Computed values

crystal & space group & system & functional & remark & result \\
\hline
Si & - & pair made of interstitial F and substitutional Au, N↑ − N↓ equivalent to 2 μB at q = 0 and 1 μB at q = -1 & DD-r²SCAN + one-dimensional multiphonon theory with HSE06 coupling & it has rearranged away from the named sites; the spin is unsure; one vibration describes it poorly; such values missed their lab check badly, and real capture can be far faster & direct non-radiative multiphonon capture cross-section for electrons at 300 K, defect initially in charge state 0 3.6e-15 cm² \\
cyclo[C(CH2CH3)(SiCl3)CHCHCHCH] adsorbed on Ni/Si-terminated NiSi(111) & - & - & r²SCAN+rVV10//rev-vdW-DF2 & the same calculation in rev-vdW-DF2 missed its lab check on binding energies & harmonic free energy of adsorption at 10 Pa and 200 °C -0.51 eV; harmonic free energy of adsorption at 10 Pa and 300 °C -0.18 eV; harmonic free energy of adsorption at 10 Pa and 400 °C 0.15 eV \\
the aqueous cleavage of the Al-N bond of Al(OH)2(H2O)-NHAl(OH)2(H2O) (a cluster model of AlN) by H2O2 (keeping its O-O bond) & - & 3 further explicit waters, etchant at 1 mol/L, a path on which the metal first binds the new group & ωB97M-V/SMD//B3LYP-D4 & this method missed its lab check; the metal has fewer neighbors than in many solids, so may react far more easily than its film; the metal may hold too few waters; ωB97M-V's barriers on metals are below measured ones; forms with a further bridge, which can be much lower, were left out & ΔE‡_elec(gas) contribution to ΔG‡ (25 °C) 38.4 kJ/mol; continuum solvation contribution to the Gibbs energy of activation at 25 °C 27.5 kJ/mol; ΔZPVE term in ΔG‡ (25 °C) -9.9 kJ/mol; thermal contribution to the activation enthalpy (excluding zero-point energy) at 25 °C 0.7 kJ/mol; entropic component of the activation free energy (−TΔS, 25 °C) -0.9 kJ/mol \\
N on O's site in amorphous In-Zn oxide (In:Zn = 2:1) & - & mean over 3 sites with 2 In + 2 Zn around the defect's anion, Fermi level at the conduction band minimum, against ½N2 and ½O2 & HSE06 & a learned potential made the glass; not checked against measurements, and a related check on crystals missed & E^f (q = -1) 4.31 eV \\
cubic CdTe & F$\bar{4}$3m & I on Te's site at the coherent twin boundary on (111), rotation twin, q = +1 & r²SCAN & - & iodine Bader net charge at the nearest site to the fault plane -0.50 e; shortest interatomic distance from I at the site adjacent to the fault plane (closest site) 3.095 angstrom; Bader charge of I far from the fault -0.50 e; distance between I and its closest neighboring atom, far from the fault 3.1 angstrom \\
Ru replacing one Pd atom in isolated 1L pentagonal PdSe$_2$ & - & - & HSE06 & such sites, shapes and spins missed their lab check & N_↑ − N_↓ (q = +1) 3 μ_B; d(Ru–Se) to the nearest neighbour at q = +1 2.41 angstrom; Ru Bader charge, charge state +1 0.62 e; N_↑ − N_↓ (q = 0) 2 μ_B; d(Ru–Se) to the nearest neighbour at q = 0 2.43 angstrom; Ru Bader charge, charge state 0 0.54 e \\
clean m-HfO$_2$($\bar{1}$11) & - & ligand transfer O* + TiF4 → O-TiF3* + F*, which hands F to a top Hf atom (originally bonded to 6 O), A = 1.31 nm² per surface cell & r²SCAN+rVV10 & not checked against measurements; a higher saddle may lie on the way; the barrier may be largely the molecule's release from another site & forward activation barrier starting from the adsorbed reactant 0.35 eV; E$_{TS}$ − E$_{separated}$ reactants -2.76 eV; barrier height for the reverse reaction 0.12 eV; largest cumulative energy rise between any state and a later one on the reaction pathway 0.35 eV \\
hexagonal Ru & P6$_3$/mmc & free-standing 0.44 nm diameter [2-1-10] nanowire, periodic cell containing 3 atoms & RPBE on rescaled r²SCAN geometries & - & largest local magnetic moment on any atom 1.01 μ_B; lowest site magnetic moment (largest moment taken as positive) 0.58 μ_B; summed site magnetic moments Σm_i per 3-atom cell 2.17 μ_B \\
4H polytype of SiC (P6₃mc) with germanium substituted for 2.08% of its carbon atoms (1.0×10²¹ dopants per cm³) & - & periodic neutral impurity centers of 3m symmetry, pseudo-cubic site with a first shell of 4 Si, pristine r2SCAN lattice vectors, non-SOC calculation & r²SCAN & not checked against measurements; another form is close in energy, and other methods may prefer it & shift of the valence band maximum on doping, referenced to the host atomic cores 0.330 eV; Bloch character retained by the valence band edge 54 %; Ge-projected weight of the valence-band edge 18 %; ΔE$_C$ on doping (host-core aligned) 0.014 eV; unfolded weight at the conduction band edge E$_c$ 98 %; percentage contribution of germanium to the conduction band minimum (CBM) 1.3 % \\
amorphous In-Ga-Zn oxide (In:Ga:Zn = 4:2:3) & - & Zn atom (bonded to 3 O; to 4 O without the defect; 2.37 Å from the defect) at an O vacancy holding one H (charge +1; as H on metal; the missing O was bonded to 1 In, 1 Ga and 1 Zn; nearest metals Ga at 1.8 Å, In at 2.1 Å, Zn at 2.4 Å, In at 3.2 Å and Zn at 3.3 Å) & r²SCAN & not checked against measurements; a learned potential made the glass; without the cell's charged background, about 0.2 eV higher per unit of positive charge; with the core hole its sign may differ & Zn 1s XPS binding energy shift (initial-state approximation) referenced to the mean of all Zn sites in the defect-free film 0.55 eV; initial-state contribution to the Zn 1s binding energy shift, referenced to the same atom with no defect present 0.94 eV \\
gaseous W(OtBu)5 & - & - & ωB97M-V//PBE0-D3(BJ) & - & multiplicity (2S + 1) of the ground state 2 \\
an isolated pair of neutral Sc and Pd atoms & - & lowest electronic state found, relative to the separate atoms & scalar-relativistic r²SCAN & not checked against measurements & interatomic potential energy U(r) at r = 1.2 Å 41.29 eV; interatomic potential energy U(r) at r = 1.3 Å 24.27 eV; interatomic potential energy U(r) at r = 1.4 Å 13.43 eV; interatomic potential energy U(r) at r = 1.5 Å 6.577 eV; interatomic potential energy U(r) at r = 1.6 Å 2.353 eV; interatomic potential energy U(r) at r = 1.8 Å -1.714 eV \\
monoclinic ZrO$_2$ & P2$_1$/c & pair made of a vacant O site and O-site C, charge +1, spin 1/2, on the O site with 4 Zr at a mean 2.21 Å and the O site with 3 Zr at a mean 2.09 Å, about C1 symmetry, nucleus: Zr with 5 O at 2.05 to 2.18 Å and 1 C at 2.18 Å, 2.18 Å from the atom with the most spin & DD-PBE0 on HSE06 geometries & this charge is never the stable one; the isotropic part lacks core polarization & ⁹¹Zr dipolar hyperfine term T (A∥ = a$_{iso}$ + 2T) -4.75 MHz \\
wurtzite CoO(0001) with 5.7 bridging OH per nm² (a model of native cobalt oxide) & - & HfCl4 adsorbed on a full inhibitor layer of acetylacetone (enol) (bound by Hacac + OH* → C5H7O2* + H2O; 2.8 per nm²), in-plane cell area 1.40 nm², pressure of the gas 10 Pa & transition-state theory on optB88-vdW//r²SCAN+rVV10 & not checked against measurements; this method nearly closes the oxide's gap; with estimated vibrations & log10(equilibrium coverage) of the molecularly adsorbed species at 250 °C, as a fraction of sites and with reactions neglected 0.0 \\
an interstitial O2 molecule in amorphous InGaZnO4 of low density (5.24 g/cm³) & - & at a site beside a void where it rests at charge 0 as a triplet O2 molecule, with O bonded to no metal, and O bonded to no metal & HSE06 (relaxed in HSE06) & a learned potential made the glass; not checked against measurements, and a related check on crystals missed; one site in one model; includes a lasting rearrangement of the glass & correlation energy U 0.36 eV \\
2H-MoSe$_2$:As (P63/mmc, [As] = 6.7×10²⁰ cm⁻³, 2.08% of Se sites) & - & periodically doped bulk layered solid, neutral dopants, cell held at the pristine r2SCAN+rVV10 size and shape, no spin-orbit interaction & TASK on r²SCAN+rVV10 geometries & the same calculation in HSE06 missed its lab check & optical effective mass along c of the undoped host in the rigid-band approximation at the same hole concentration 1.22 m_0; conductivity effective mass perpendicular to c for the undoped host with rigid bands at the same hole concentration 0.854 m_0 \\
isolated system of one neutral nitrogen atom and one neutral osmium atom & - & zero of energy at infinitely separated atoms, lowest electronic state obtained & scalar-relativistic ωB97M-V & not checked against measurements; lacks spin-orbit coupling, which matters here & interatomic potential energy U(r) at r = 0.8 Å 133.2 eV; interatomic potential energy U(r) at r = 0.9 Å 72.78 eV; interatomic potential energy U(r) at r = 1 Å 38.52 eV; interatomic potential energy U(r) at r = 1.1 Å 18.65 eV; interatomic potential energy U(r) at r = 1.2 Å 7.051 eV; interatomic potential energy U(r) at r = 1.3 Å 0.450 eV \\
clean Au(111) single-crystal surface & - & ordered monolayer of the thiol C10H5F17S (R-SH → RS* + ½ H2, R = 1H,1H,2H,2H-perfluorodecyl), coverage 2.75 molecules nm⁻², 1 per surface cell & BEEF-vdW on rev-vdW-DF2 geometries & this kind of calculation missed its lab check; without the metal adatoms that real thiolates bind; such changes were mostly too negative; without the herringbone reconstruction & work function difference (coated minus uncoated) -0.07 eV \\
a-Al$_2$O$_3$ (7.2 OH/nm²) & - & reaction C6H6N* + H2 → aniline + H* at a full inhibitor layer of aniline (bound by aniline + OH* → C6H6N* + H2O; 4.5 per nm²), in-plane cell area 1.11 nm², pressure of the gas 10 Pa & transition-state theory on r²SCAN+rVV10 & this method missed its lab check on layers' densities and losses; one patch of a glass that a learned potential made; the slab has a lower form & activation energy for reaction out of the adsorbed state from the Arrhenius equation at 250 °C 1.72 eV; log10 of the prefactor of the reaction from the adsorbed state in s⁻¹ at 250 °C 11.7; log10 of the forward rate constant from the adsorbed state (s⁻¹) at 250 °C -4.8; decadic logarithm of the reverse reaction rate constant, k in s⁻¹, at 250 °C 7.7; log10 γ (γ = reaction probability per collision) at 250 °C -19.0 \\
Hf$_2$PbC MAX phase & - & - & HSE06 & not checked against measurements & total Fermi surface area, summed over both spins 23.1 Å⁻²; ⟨v$_F$⟩ 8.66 ×10⁵ m/s; electronic density of states at the Fermi energy, N(E$_F$) 0.327 states/(eV atom) \\
Ru ad-cluster of 4 atoms on Ag(111) & - & lowest-lying isomer found, unreacted with the support & PBEsol & the same calculation in r2SCAN+rVV10 missed its lab check; its magnetic state differs between methods & energy per atom to break the cluster up completely into isolated adatoms on the surface 2.14 eV; ΔE for detaching one adatom to infinite separation on the surface 3.32 eV; energy per atom relative to the bulk metal 2.58 eV; E$_b$ = (E$_{slab}$ + n E$_{atom}$ − E$_{cluster}$/slab)/n 5.18 eV; energy to split into supported clusters of 2 and 2 atoms 3.59 eV \\
Be and Sn co-doped wurtzite GaN (4.17% and 4.17% of cation sites, respectively) & - & zero stress, one Ga$_{44}$Be$_2$Sn$_2$N$_{48}$ special quasirandom structure (SQS) & LDA & the same calculation in HSE06 missed its lab check & theoretical energy gap (counting any defect levels) 1.9 eV \\
an isolated pair of neutral C and V atoms & - & lowest electronic state found, relative to the separate atoms & scalar-relativistic CCSD(T) & not checked against measurements & interatomic potential energy U(r) at r = 0.35 Å 857.8 eV; interatomic potential energy U(r) at r = 0.4 Å 618.1 eV; interatomic potential energy U(r) at r = 0.45 Å 458.5 eV; interatomic potential energy U(r) at r = 0.5 Å 343.5 eV; interatomic potential energy U(r) at r = 0.6 Å 189.6 eV; interatomic potential energy U(r) at r = 0.7 Å 103.5 eV \\
clean (110) facet of Mo & - & reaction MoOCl4 → MoOCl3* + Cl* at a full inhibitor layer of acetic acid (bound by AcOH → C2H3O* + O* + ½ H2; 3.9 per nm²), less one molecule per cell,, in-plane cell area 1.54 nm², pressure of the gas 10 Pa & transition-state theory on rev-vdW-DF2//r²SCAN+rVV10 & not checked against measurements; from a constrained structure, not a true saddle; the product can fall back, so it assumes a further step that takes 1 s; with estimated vibrations & log10 of the site-normalized net reaction rate in s⁻¹ at 250 °C, with competing channels neglected 3.6; log10 of the site-normalized net reaction rate in s⁻¹ at 400 °C, with competing channels neglected 2.9; log10 of the site-normalized net reaction rate in s⁻¹ at 550 °C, with competing channels neglected 2.4 \\